Relaxed structures from a DFT study of these cases:
- a Ga vacancy with added 3 H near the interface of amorphous Al2O3 on amorphous InGaZnO4
- a Ga vacancy near the interface of amorphous Al2O3 on amorphous InGaZnO4

They can include metastable forms and reference structures, such as a clean host or a free molecule. Learned potentials proposed many of the starting structures, and made any amorphous part.

A periodic cell (Al52Ga19H3In20O158Zn20, charge +4, net moment 2 μB), relaxed in HSE06:
272
Lattice="11 0 0 0 11 0 0 0 25.6374" pbc="T T T"
O 0.24 9.896 0.223
Ga 8.301 3.704 0.279
O 7.538 9.427 0.255
In 2.564 3.878 0.502
Zn 6.896 0.196 0.675
Zn 3.514 0.524 0.652
O 5.671 7.168 0.709
Ga 5.654 5.245 1.009
In 9.394 9.056 1.002
O 8.985 5.255 1.104
In 10.938 6.102 1.058
In 3.51 7.434 1.1
O 1.362 7.697 1.127
O 5.785 3.147 1.165
O 3.813 5.321 1.339
O 9.077 2.617 1.578
Zn 10.976 2.87 1.645
O 0.387 0.934 1.746
O 3.078 2.142 1.738
O 3.276 9.899 1.697
Zn 1.419 9.639 1.8
O 0.904 4.475 2.2
O 5.777 0.201 2.421
O 9.726 7.485 2.426
Ga 5.628 2.042 2.549
O 8.777 10.514 2.492
O 6.357 5.441 2.786
Zn 8.508 5.766 2.925
Ga 10.341 0.256 3.082
O 4.206 7.724 3.074
Zn 8.7 2.812 3.413
Ga 2.746 1.971 3.519
O 0.442 9.72 3.509
In 4.184 9.886 3.536
O 7.023 2.065 3.798
O 1.219 6.749 3.811
Ga 10.817 7.927 3.827
Zn 4.921 4.625 3.878
Ga 1.424 4.899 3.94
In 6.059 7.267 3.902
O 4.518 2.622 3.957
In 7.322 10.914 4.112
O 10.029 1.454 4.444
O 1.576 3.01 4.43
O 9.296 4.387 4.351
O 2.888 0.414 4.521
O 5.954 9.321 4.55
Zn 3.025 7.092 4.55
O 3.219 5.122 4.656
O 7.931 6.849 4.686
Zn 1.538 9.908 5.145
Zn 10.739 3.206 5.343
O 3.132 8.848 5.311
Ga 5.778 2.41 5.442
O 6.184 4.217 5.443
O 8.701 10.155 5.477
O 10.502 8.091 5.585
O 5.197 6.784 5.819
O 0.768 4.872 5.894
In 8.111 5.051 5.909
O 6.585 0.892 5.96
In 8.528 8.238 6.273
In 9.851 0.56 6.441
In 2.644 3.995 6.415
In 4.934 8.694 6.513
Zn 2.873 0.885 6.571
Zn 0.057 6.503 6.567
O 4.311 2.603 6.747
O 0.756 10.631 6.764
O 9.81 2.649 7.025
Zn 5.488 5.266 7.034
O 9.171 6.358 7.227
O 4.335 10.604 7.247
O 1.781 2.376 7.378
O 6.892 8.789 7.487
O 1.248 7.543 7.644
In 6.615 10.866 7.736
O 7.219 4.535 7.845
O 3.687 5.276 7.903
Ga 0.806 9.255 8.038
O 8.584 0.505 8.156
Zn 2.895 7.115 8.296
In 8.107 2.644 8.519
Ga 4.451 2.243 8.561
In 0.24 3.022 8.675
O 4.406 8.224 8.685
O 6.207 1.768 8.751
O 10.121 9.179 8.821
Zn 8.565 5.58 8.946
Ga 3.937 10.09 9.032
O 2.086 9.714 9.293
O 3.54 0.919 9.415
O 9.452 3.882 9.561
O 0.009 1.235 9.689
Ga 3.836 5.1 9.782
O 5.789 10.206 9.761
Zn 1.701 0.496 9.931
O 1.659 3.941 9.95
O 4.288 3.361 10.045
In 6.187 8.097 9.986
In 9.461 10.987 10.027
O 8.084 7.16 10.073
O 5.445 6.009 10.15
Ga 9.773 8.015 10.189
O 2.578 6.435 10.294
Zn 6.234 1.023 10.616
O 8.13 1.51 10.611
H 6.017 5.468 10.706
H 2.963 7.186 10.754
O 10.465 6.562 11.005
Ga 2.789 2.909 11.119
O 9.657 9.447 11.409
In 0.993 5.257 11.54
O 2.131 1.33 11.711
In 9.166 2.796 11.819
H 3.028 10.858 11.893
Zn 8.758 6.26 12.027
O 3.29 9.911 12.009
O 5.998 8.459 12.082
O 5.316 1.116 12.265
O 10.925 3.633 12.334
O 2.946 4.324 12.267
O 8.095 4.548 12.361
Zn 5.221 10.19 12.542
O 4.463 6.548 12.68
O 3.434 7.126 12.847
O 10.112 1.051 12.86
Ga 0.9 1.354 13.086
Ga 9.85 9.048 13.195
O 8.509 7.722 13.328
O 0.644 8.321 13.383
Ga 2.153 9.382 13.354
O 0.661 5.644 13.621
Ga 6.006 1.996 13.683
O 7.837 2.24 13.795
Ga 6.802 8.331 13.771
O 5.816 3.82 13.882
Zn 3.925 4.24 13.882
Al 7.73 4.109 14.042
Al 0.095 4.055 14.137
O 1.509 10.905 14.078
O 6.435 10.12 14.154
O 1.153 2.642 14.306
Al 0.669 7.026 14.636
O 9.591 9.936 14.745
In 9.307 1.03 14.851
O 9.45 3.928 14.855
O 3.163 9.146 14.926
O 7.459 5.624 15.002
O 4.135 5.783 15.322
O 5.745 7.621 15.265
O 5.374 1.429 15.372
O 2.061 6.844 15.637
Al 3.748 7.57 15.582
O 3.204 3.492 15.703
O 10.281 7.243 15.651
Al 6.253 10.909 15.713
Al 5.848 5.736 15.818
Al 2.083 10.457 15.761
O 0.756 4.325 16.043
Al 8.702 6.487 16.007
Al 1.407 2.546 16.08
Al 2.455 5.12 16.114
Al 9.914 8.964 16.24
O 7.861 0.339 16.279
O 2.348 1.079 16.32
O 10.567 1.939 16.385
Al 4.671 2.748 16.418
O 8.234 8.21 16.376
O 0.61 9.623 16.378
Al 9.769 3.582 16.683
O 5.793 4.114 16.691
O 5.553 9.731 16.807
Al 6.58 8.217 16.968
O 8.923 5.168 17.189
O 8.081 2.837 17.265
O 6.621 6.386 17.392
O 3.95 7.701 17.384
Al 7.279 4.371 17.628
O 2.811 10.169 17.596
Al 7.912 1.185 17.825
O 4.334 2.009 17.948
O 2.53 5.263 17.862
Al 4.27 9.344 17.939
O 1.567 2.633 18.033
Al 1.056 9.599 18.091
Al 2.681 1.121 18.157
Al 2.742 6.893 18.447
O 10.183 9.113 18.429
O 10.341 3.53 18.478
O 1.397 7.981 18.619
O 6.493 0.543 18.661
O 9.376 0.827 18.738
Al 10.926 1.817 18.676
Al 1.159 4.339 18.659
O 6.742 8.505 18.738
O 0.947 0.23 18.798
O 0.12 5.774 18.86
Al 9.461 5.073 19.218
Al 7.209 6.785 19.182
O 7.473 4.771 19.337
O 8.952 6.862 19.335
Al 10.699 7.449 19.28
Al 5.15 1.536 19.493
Al 9.494 10.298 19.62
O 4.568 9.357 19.688
Al 6.402 9.975 19.84
O 3.387 0.891 19.86
O 3.485 6.735 20.013
O 0.489 1.915 20.43
O 1.881 4.265 20.354
O 5.969 6.399 20.398
O 6.005 2.821 20.472
O 8.026 10.188 20.509
Al 1.002 0.193 20.711
Al 6.163 4.631 20.823
Al 4.871 7.768 20.809
O 2.108 9.77 20.845
O 5.592 0.371 20.901
O 9.788 4.712 20.93
O 0.127 7.479 20.998
O 10.488 10.326 21.028
Al 3.784 10.502 20.969
Al 2.959 5.471 21.119
Al 1.305 3.006 21.481
O 6.226 8.809 21.473
O 4.386 4.571 21.683
Al 6.611 1.676 21.834
Al 0.06 5.786 21.817
Al 1.683 8.175 21.781
O 3.622 8.232 22.048
Al 7.621 9.635 22.146
O 8.274 2.342 22.249
O 1.818 6.281 22.185
O 7.203 4.844 22.321
Al 8.898 4.194 22.392
O 0.993 0.472 22.512
O 2.688 2.447 22.499
O 0.417 3.957 22.633
Al 10.623 10.229 22.846
O 3.874 10.942 22.767
Al 4.141 3.344 22.936
O 7.015 0.109 23.027
O 9.081 9.069 22.978
O 5.604 2.371 23.145
O 9.775 5.923 23.076
Al 2.457 0.842 23.303
O 0.792 8.869 23.267
Al 6.591 5.739 23.724
O 5.046 6.449 23.674
Al 9.27 7.447 23.741
Al 4.142 7.906 23.676
Al 5.363 10.819 23.737
Al 8.686 1.689 23.859
O 10.001 0.521 24.168
O 9.32 3.518 24.215
O 7.587 7.143 24.22
Al 0.107 3.887 24.327
O 5.361 9.119 24.26
O 4.042 3.423 24.704
O 2.831 8.051 24.811
O 2.121 0.511 24.957
Al 5.705 2.594 25.025
Al 1.038 8.392 24.998
O 6.682 4.577 25.114
O 7.494 1.93 25.178
O 1.022 5.091 25.204
O 10.277 7.642 25.189
Al 6.523 8.175 25.21
O 5.194 0.768 25.251
O 0.6 2.554 25.369
Al 0.415 0.725 25.493

A periodic cell (Al52Ga19H3In20O158Zn20, charge +4), relaxed in HSE06:
272
Lattice="11 0 0 0 11 0 0 0 25.6374" pbc="T T T"
O 0.23 9.89 0.212
Ga 8.303 3.692 0.269
O 7.528 9.421 0.253
In 2.564 3.875 0.496
Zn 3.505 0.528 0.636
Zn 6.881 0.19 0.655
O 5.678 7.168 0.724
Ga 5.655 5.24 1.003
In 9.386 9.048 0.991
O 8.993 5.238 1.103
In 10.94 6.095 1.053
In 3.511 7.428 1.081
O 1.363 7.694 1.121
O 5.774 3.14 1.157
O 3.814 5.316 1.342
O 9.074 2.602 1.574
Zn 10.973 2.865 1.631
O 0.382 0.927 1.736
O 3.077 2.137 1.738
O 3.27 9.9 1.677
Zn 1.413 9.64 1.781
O 0.907 4.462 2.196
O 5.77 0.197 2.418
O 9.723 7.479 2.419
Ga 5.616 2.04 2.543
O 8.771 10.495 2.503
O 6.358 5.432 2.782
Zn 8.51 5.757 2.916
Ga 10.334 0.254 3.068
O 4.205 7.726 3.061
Zn 8.697 2.808 3.406
Ga 2.739 1.972 3.517
O 0.438 9.718 3.493
In 4.181 9.891 3.507
O 7.014 2.068 3.788
O 1.208 6.727 3.796
Ga 10.824 7.923 3.81
Zn 4.91 4.628 3.864
Ga 1.417 4.878 3.942
In 6.062 7.265 3.883
O 4.51 2.625 3.956
In 7.318 10.916 4.103
O 10.01 1.432 4.446
O 1.56 2.997 4.431
O 9.296 4.376 4.352
O 2.895 0.418 4.525
Zn 3.008 7.084 4.511
O 5.94 9.324 4.548
O 3.212 5.116 4.662
O 7.934 6.846 4.673
Zn 1.522 9.936 5.127
O 3.093 8.844 5.273
Ga 5.771 2.421 5.435
Zn 10.734 3.193 5.35
O 6.176 4.225 5.434
O 8.654 10.147 5.518
O 10.525 8.094 5.574
O 5.215 6.789 5.803
O 6.583 0.904 5.945
O 0.767 4.867 5.899
In 8.104 5.04 5.903
In 8.546 8.218 6.247
In 2.647 4.022 6.448
In 9.84 0.553 6.45
In 4.865 8.701 6.452
Zn 2.895 0.909 6.569
Zn 0.066 6.502 6.565
O 4.327 2.62 6.769
O 0.746 10.631 6.754
O 9.817 2.636 7.031
Zn 5.471 5.265 7.019
O 9.165 6.359 7.21
O 4.359 10.611 7.243
O 1.806 2.384 7.397
O 6.882 8.754 7.494
O 1.193 7.521 7.722
In 6.605 10.875 7.706
O 7.222 4.529 7.838
O 3.685 5.301 7.927
Ga 0.794 9.266 8.033
O 8.565 0.498 8.159
In 8.1 2.636 8.534
Zn 2.816 7.134 8.457
Ga 4.455 2.245 8.588
O 4.376 8.226 8.569
In 0.249 3.022 8.688
O 6.203 1.736 8.777
O 10.105 9.198 8.807
Zn 8.612 5.56 8.94
Ga 3.947 10.079 9.038
O 2.097 9.709 9.271
O 3.577 0.893 9.427
In 6.289 8.046 9.509
O 0.038 1.206 9.644
O 9.455 3.875 9.552
Ga 3.907 5.113 9.795
O 5.818 10.109 9.779
In 9.474 0.001 10.033
Zn 1.734 0.491 9.952
O 1.641 3.983 9.955
O 5.53 6.05 10.046
O 8.103 7.179 10.023
O 4.28 3.364 10.069
Ga 9.791 8.033 10.181
O 2.721 6.458 10.418
Zn 6.252 0.955 10.633
O 8.138 1.516 10.611
H 6.114 5.602 10.669
O 10.467 6.564 10.975
H 3.244 7.008 11.024
Ga 2.752 2.972 11.145
O 9.682 9.456 11.4
In 1.011 5.299 11.569
O 2.132 1.373 11.701
In 9.168 2.788 11.851
H 3.031 10.923 11.92
O 3.325 9.984 11.988
Zn 8.821 6.262 12.071
O 5.364 1.081 12.286
O 10.933 3.637 12.314
O 2.948 4.393 12.276
O 8.118 4.568 12.37
O 5.651 8.166 12.415
O 4.57 7.217 12.469
Zn 5.111 10.203 12.734
O 10.112 1.029 12.85
Ga 0.913 1.291 13.091
Ga 9.899 9.088 13.194
O 8.478 7.791 13.255
O 3.59 7.601 13.377
O 0.641 8.317 13.403
Ga 2.297 9.231 13.361
O 0.55 5.654 13.616
Ga 6.014 2.022 13.681
O 7.849 2.248 13.781
Zn 4.009 4.433 13.821
O 5.846 3.84 13.87
Al 7.737 4.129 14.049
Ga 6.86 8.263 13.998
O 1.522 10.814 13.994
Al 0.081 4.036 14.13
O 6.437 10.068 14.164
O 1.112 2.603 14.299
Al 0.643 7.023 14.645
O 9.557 9.939 14.747
In 9.315 1.039 14.856
O 9.437 3.916 14.862
O 7.46 5.651 15.013
O 3.162 9.248 15.069
O 4.161 5.741 15.336
O 5.378 1.424 15.353
Al 3.752 7.56 15.394
O 5.749 7.597 15.358
O 2.064 6.816 15.591
O 3.185 3.477 15.695
O 10.26 7.253 15.682
Al 2.024 10.473 15.717
Al 6.249 10.906 15.725
Al 5.849 5.725 15.875
O 0.747 4.316 16.024
Al 1.421 2.553 16.067
Al 2.465 5.109 16.094
Al 8.694 6.481 16.059
O 7.857 0.341 16.273
O 2.328 1.071 16.3
O 8.181 8.217 16.334
Al 9.888 8.978 16.253
O 10.562 1.93 16.391
Al 4.649 2.742 16.401
O 0.568 9.656 16.381
Al 9.775 3.571 16.686
O 5.8 4.091 16.706
O 5.568 9.741 16.837
Al 6.547 8.201 17.019
O 8.925 5.149 17.208
O 8.085 2.826 17.272
O 3.945 7.69 17.315
O 6.646 6.359 17.431
O 2.779 10.2 17.648
Al 7.279 4.347 17.657
Al 7.909 1.179 17.826
O 2.526 5.254 17.843
O 4.327 1.985 17.928
Al 4.222 9.329 17.888
O 1.564 2.619 18.029
Al 2.672 1.1 18.144
Al 1.049 9.603 18.082
Al 2.75 6.897 18.391
O 10.157 9.098 18.414
O 10.344 3.52 18.48
Al 1.171 4.328 18.65
O 1.388 7.973 18.588
O 6.492 0.547 18.663
O 9.366 0.821 18.741
Al 10.921 1.809 18.676
O 0.909 0.221 18.811
O 6.764 8.485 18.767
O 0.129 5.759 18.864
Al 9.474 5.055 19.22
Al 7.222 6.765 19.21
O 8.963 6.843 19.334
Al 10.706 7.438 19.266
O 7.478 4.752 19.364
Al 5.135 1.531 19.482
Al 9.486 10.289 19.614
O 4.564 9.351 19.653
Al 6.391 9.974 19.826
O 3.372 0.901 19.862
O 3.484 6.734 19.972
O 1.894 4.253 20.342
O 0.479 1.912 20.436
O 5.966 6.391 20.41
O 5.985 2.816 20.468
O 8.016 10.187 20.505
Al 0.989 0.187 20.708
Al 6.154 4.623 20.828
Al 4.861 7.77 20.774
O 2.103 9.764 20.841
O 5.579 0.365 20.892
O 9.791 4.699 20.933
Al 3.777 10.5 20.945
O 0.123 7.476 20.987
O 10.478 10.312 21.025
Al 2.96 5.476 21.091
Al 1.31 3.003 21.471
O 6.208 8.81 21.469
O 4.38 4.577 21.685
Al 6.598 1.671 21.822
Al 0.061 5.78 21.809
Al 1.679 8.167 21.767
O 3.619 8.206 22.031
Al 7.61 9.629 22.135
O 8.262 2.337 22.239
O 1.818 6.276 22.165
O 7.198 4.837 22.325
Al 8.89 4.185 22.386
O 0.981 0.456 22.512
O 2.685 2.435 22.496
O 0.431 3.958 22.628
Al 10.614 10.216 22.837
O 3.866 10.925 22.755
Al 4.131 3.342 22.928
O 7.009 0.105 23.023
O 9.068 9.061 22.974
O 5.596 2.369 23.139
O 9.776 5.917 23.073
Al 2.451 0.829 23.289
O 0.782 8.854 23.259
Al 6.589 5.733 23.725
O 5.045 6.443 23.712
Al 9.267 7.44 23.733
Al 4.138 7.898 23.66
Al 5.354 10.809 23.722
Al 8.672 1.675 23.845
O 9.989 0.512 24.162
O 9.319 3.508 24.205
O 7.587 7.135 24.221
Al 0.106 3.883 24.316
O 5.354 9.113 24.255
O 4.037 3.422 24.699
O 2.827 8.046 24.799
O 2.113 0.506 24.947
Al 5.699 2.589 25.015
Al 1.034 8.384 24.987
O 6.685 4.571 25.116
O 5.187 0.762 25.239
O 7.488 1.924 25.172
O 1.021 5.084 25.2
O 10.273 7.633 25.185
Al 6.515 8.166 25.203
O 0.594 2.549 25.361
Al 0.405 0.72 25.475

A periodic cell (Al52Ga19H3In20O158Zn20, charge +3, net moment 1 μB), relaxed in HSE06:
272
Lattice="11 0 0 0 11 0 0 0 25.6374" pbc="T T T"
O 7.545 9.42 0.245
O 0.25 9.893 0.214
Ga 8.311 3.702 0.278
In 2.568 3.875 0.494
Zn 6.901 0.188 0.676
Zn 3.522 0.528 0.651
O 5.69 7.165 0.719
Ga 5.66 5.237 1.01
In 9.402 9.055 0.996
O 8.989 5.258 1.103
In 10.945 6.1 1.053
In 3.52 7.432 1.091
O 1.372 7.697 1.117
O 5.785 3.142 1.159
O 3.817 5.321 1.319
O 9.087 2.622 1.581
Zn 10.989 2.867 1.649
O 0.387 0.928 1.738
O 3.08 2.143 1.736
O 3.284 9.9 1.692
Zn 1.427 9.638 1.794
O 0.912 4.482 2.188
O 5.783 0.207 2.411
O 9.739 7.486 2.422
O 8.781 10.516 2.475
Ga 5.641 2.047 2.553
O 6.357 5.429 2.788
Zn 8.52 5.758 2.932
Ga 10.344 0.25 3.081
O 4.206 7.715 3.065
Zn 8.717 2.807 3.423
Ga 2.751 1.976 3.521
O 0.451 9.718 3.503
In 4.184 9.882 3.536
O 7.033 2.067 3.799
O 1.234 6.744 3.799
Ga 10.834 7.923 3.824
Zn 4.934 4.628 3.904
Ga 1.431 4.893 3.939
In 6.066 7.269 3.889
O 4.525 2.623 3.958
In 7.322 10.914 4.108
O 10.037 1.454 4.436
O 1.557 3.012 4.394
O 9.305 4.388 4.355
O 2.894 0.42 4.521
O 5.96 9.317 4.525
Zn 3.035 7.085 4.554
O 3.222 5.112 4.667
O 7.935 6.84 4.676
Zn 1.548 9.919 5.144
O 3.139 8.851 5.291
Zn 10.765 3.198 5.36
O 8.729 10.157 5.439
Ga 5.768 2.408 5.455
O 6.19 4.21 5.458
O 10.511 8.082 5.58
O 5.191 6.774 5.798
O 0.777 4.882 5.891
In 8.12 5.047 5.918
O 6.568 0.882 5.952
In 8.536 8.242 6.254
In 9.847 0.562 6.439
In 2.652 4.045 6.466
In 4.925 8.675 6.52
Zn 2.869 0.896 6.596
Zn 0.066 6.506 6.586
O 4.301 2.613 6.762
O 0.754 10.632 6.757
O 9.789 2.651 7.013
Zn 5.487 5.281 7.048
O 9.176 6.36 7.228
O 4.327 10.588 7.246
O 1.741 2.396 7.323
O 6.893 8.805 7.417
O 1.277 7.555 7.629
In 6.6 10.86 7.736
O 7.212 4.552 7.853
O 3.707 5.298 7.949
Ga 0.802 9.259 8.034
O 8.569 0.507 8.142
In 8.094 2.651 8.523
Zn 2.861 7.178 8.467
Ga 4.449 2.252 8.579
In 0.226 2.998 8.674
O 4.441 8.226 8.699
O 6.2 1.771 8.751
O 10.112 9.176 8.803
Zn 8.56 5.592 8.961
Ga 3.946 10.092 9.048
O 2.092 9.687 9.289
O 3.512 0.916 9.373
O 9.446 3.882 9.548
O 0.023 1.18 9.631
Ga 3.861 5.105 9.834
O 5.805 10.211 9.758
O 1.616 3.924 9.939
Zn 1.71 0.457 9.984
In 9.448 10.988 10.011
O 4.267 3.35 10.066
O 8.051 7.179 10.058
In 6.143 8.083 10.075
Ga 9.731 8.031 10.18
O 5.444 5.997 10.277
O 2.591 6.41 10.329
Zn 6.241 1.016 10.623
O 8.133 1.524 10.597
H 6.006 5.475 10.86
O 10.435 6.561 10.953
Ga 2.746 2.953 11.134
H 2.953 6.959 11.061
O 9.613 9.458 11.398
In 0.96 5.269 11.517
O 2.097 1.38 11.707
In 9.156 2.784 11.844
H 3.054 0.026 11.959
O 3.31 10.076 11.976
Zn 8.79 6.274 12.065
O 5.944 8.453 12.118
O 2.945 4.41 12.226
O 5.32 1.149 12.257
O 10.934 3.608 12.31
O 8.12 4.562 12.372
O 3.049 7.564 12.589
Zn 5.192 10.21 12.572
O 10.091 1.038 12.868
Ga 0.889 1.306 13.1
Ga 9.835 9.083 13.199
O 8.494 7.744 13.324
Ga 2.22 9.283 13.28
O 3.885 7.02 13.408
O 0.571 8.347 13.394
O 0.546 5.646 13.584
Ga 5.974 2.042 13.676
Zn 4.067 4.597 13.72
O 7.815 2.247 13.783
Ga 6.777 8.321 13.776
O 5.839 3.874 13.86
O 1.51 10.833 14.008
Al 0.088 4.032 14.12
Al 7.746 4.114 14.05
O 6.418 10.116 14.156
O 1.126 2.611 14.304
Al 0.644 7.026 14.602
O 9.56 9.956 14.759
In 9.297 1.053 14.868
O 9.452 3.871 14.853
O 3.165 9.163 14.935
O 7.494 5.609 15.036
O 5.786 7.595 15.284
O 5.364 1.448 15.353
O 4.181 5.706 15.421
Al 3.771 7.528 15.418
O 2.077 6.779 15.535
O 3.159 3.459 15.743
O 10.29 7.235 15.673
Al 2.067 10.427 15.696
Al 6.237 10.922 15.702
Al 5.886 5.718 15.87
O 0.727 4.306 16.039
Al 8.716 6.488 16.047
Al 1.451 2.539 16.067
Al 2.464 5.088 16.101
Al 9.917 8.962 16.225
O 7.842 0.355 16.273
O 2.333 1.035 16.295
O 10.585 1.914 16.418
Al 4.649 2.757 16.406
O 8.247 8.209 16.401
O 0.605 9.613 16.369
Al 9.826 3.581 16.68
O 5.828 4.079 16.713
O 5.57 9.736 16.811
Al 6.584 8.216 16.964
O 8.953 5.153 17.207
O 8.126 2.821 17.278
O 3.944 7.685 17.306
O 6.654 6.375 17.413
Al 7.313 4.335 17.642
O 2.809 10.164 17.613
Al 7.923 1.175 17.826
O 2.517 5.255 17.849
O 4.341 1.975 17.928
Al 4.258 9.313 17.894
O 1.586 2.609 18.027
Al 2.687 1.084 18.131
Al 1.069 9.588 18.074
Al 2.764 6.889 18.398
O 10.198 9.098 18.44
O 10.371 3.522 18.487
Al 10.939 1.797 18.641
O 1.41 7.966 18.603
O 6.507 0.541 18.669
O 9.383 0.81 18.737
Al 1.173 4.319 18.655
O 6.752 8.494 18.739
O 0.944 0.21 18.798
O 0.14 5.761 18.887
Al 9.481 5.06 19.217
Al 7.227 6.778 19.181
O 7.49 4.75 19.349
O 8.968 6.849 19.338
Al 10.716 7.442 19.274
Al 5.148 1.524 19.479
Al 9.505 10.285 19.618
O 4.572 9.344 19.66
Al 6.406 9.969 19.821
O 3.387 0.884 19.855
O 3.505 6.723 19.974
O 1.906 4.243 20.345
O 0.496 1.904 20.419
O 5.985 6.391 20.397
O 6.002 2.811 20.467
O 8.031 10.174 20.502
Al 1.008 0.186 20.7
Al 6.176 4.622 20.815
Al 4.878 7.762 20.777
O 2.115 9.76 20.847
O 5.592 0.36 20.894
O 9.794 4.7 20.933
Al 3.791 10.492 20.949
O 0.129 7.481 20.998
O 10.492 10.322 21.031
Al 2.973 5.467 21.09
Al 1.317 2.991 21.468
O 6.224 8.802 21.467
O 4.397 4.573 21.68
Al 6.611 1.666 21.824
Al 0.068 5.779 21.803
Al 1.69 8.166 21.77
O 3.632 8.202 22.032
Al 7.624 9.625 22.134
O 8.275 2.334 22.245
O 1.828 6.27 22.159
O 7.21 4.835 22.322
Al 8.903 4.183 22.388
O 1 0.464 22.508
O 2.701 2.435 22.492
O 0.433 3.945 22.625
Al 10.631 10.223 22.84
O 3.88 10.923 22.758
Al 4.148 3.34 22.926
O 7.02 0.1 23.02
O 9.084 9.062 22.974
O 5.611 2.366 23.14
O 9.79 5.917 23.074
Al 2.468 0.831 23.293
O 0.799 8.86 23.262
Al 6.6 5.729 23.723
O 5.056 6.438 23.698
Al 9.28 7.441 23.733
Al 4.151 7.894 23.662
Al 5.368 10.807 23.728
Al 8.688 1.68 23.854
O 10.007 0.517 24.164
O 9.327 3.511 24.209
O 7.598 7.133 24.215
Al 0.116 3.884 24.316
O 5.369 9.108 24.253
O 4.048 3.417 24.696
O 2.842 8.048 24.801
O 2.13 0.512 24.951
Al 5.71 2.586 25.019
Al 1.048 8.388 24.991
O 6.693 4.57 25.115
O 5.2 0.759 25.242
O 7.501 1.923 25.177
O 1.026 5.09 25.193
O 10.284 7.64 25.184
Al 6.531 8.164 25.204
O 0.606 2.554 25.365
Al 0.423 0.724 25.487
